Simulation summary

W<sub>3</sub>VS<sub>6</sub>Te<sub>2</sub> [Imm2]
functional: r²SCAN+D3(BJ)
cell parameter a: 3.232 angstrom
cell parameter along the b axis: 25.93 angstrom
unit-cell parameter c: 5.612 angstrom
density ρ: 7.415 g/cm³
⟨d<sub>NN</sub>⟩: 2.433 angstrom

C<sub>2</sub>H<sub>8</sub>N<sub>2</sub> [P2<sub>1</sub>/c], P = 2 GPa
functional: HSE06+D3
cell parameter a: 4.776 angstrom
cell parameter along the b axis: 4.889 angstrom
unit-cell parameter c: 6.842 angstrom
density ρ: 1.324 g/cm³
⟨d<sub>NN</sub>⟩: 1.055 angstrom

intermetallic LaYAg<sub>3</sub>Zn [Cm]
functional: DFT-r2SCAN
cell parameter a: 10.77 angstrom
cell parameter along the b axis: 4.660 angstrom
unit-cell parameter c: 7.180 angstrom
density ρ: 7.580 g/cm³
⟨d<sub>NN</sub>⟩: 2.835 angstrom
conventional unit cell angle β: 131.4 degrees

Ti<sub>4</sub>GaAlN<sub>2</sub> (titanium gallium aluminum nitride) [P-6m2]
functional: DFT-PBEsol
cell parameter a: 2.972 angstrom
unit-cell parameter c: 13.36 angstrom
density ρ: 5.138 g/cm³
⟨d<sub>NN</sub>⟩: 2.244 angstrom